Simulation summary

A thin (100)-oriented layer of Hf1 O8 Ti1 V2 (≈10-Å-thick layer, indices in the ordered crystal's lattice basis) was studied in DFT (r2SCAN), where its magnetic moment equals 0.2 μB per atom.
A C-for-P substitution (next to 2 Pd and 2 Si) in P3 Pd1 Si2 (Imm2) (on 1 of 15 sublattice sites) was studied in WC (remark: doubtful: it includes the strain energy of another functional's geometry), where its substitution energy E_sub equals 1.8 eV.
A neutral vacant S site (site 3 of 3) in P3 S4 Y8 (C2/m) (30-atom host supercell, chemical potentials taken from the elemental phases) was studied in PET-OMat-S (machine-learned potential), where its defect formation enthalpy ΔHf equals 4.4 eV.
The (010) facet of Co2 La6 N1 (C2/m) (t_film = 5.7 Å) was studied in hybrid DFT (HSE06), where its calculated bandgap equals 0.0 eV.
The (010) facet of Cd1 Se2 Te3 Zn4 (Cm) (t_film = 4.2 Å) was studied in HISS, where its CBM depth below vacuum equals 2.9 eV.
The (010) facet of Ni3 Pd1 (C2/m) (t_film = 7.7 Å) was studied in DFT-PBEsol, where its magnetic moment equals 0.6 μB per atom.
Within hybrid DFT (HSE06), the (100) facet of Cu1 In1 Pt2 (I4/mmm) (t_film = 4.0 Å) (remark: doubtful) is found to have a DOS near EF (about ±0.2 eV) of 0.230 states/eV per atom.
Within TM, a W-for-Sc substitution (site 1 of 2) in C-type scandium(III) oxide (on 1 of 16 sublattice sites) is found to have a total spin magnetic moment of the cell of 3 μB and a highest spin magnetic moment among all atomic sites of 2.037 μB.